Simulation summary

| compound | space group | case | functional | remark | quadrupole coupling eQVzz/h of ⁶⁹Ga [MHz] | net spin on the atom (in its Voronoi cell) [electrons] |
|---|---|---|---|---|---|---|
| wurtzite GaN | P63mc | vacancy of Ga next to interstitial F, charge +1, spin 3/2, about C3v symmetry, nucleus: Ga with 4 N at 1.93 to 1.94 Å, 1.93 Å from the atom with the most spin, mean of 3 alike | PBEsol on HSE06 geometries | a state with opposed spins is lower; the ground state is unsure | 9.29 | 0.002 |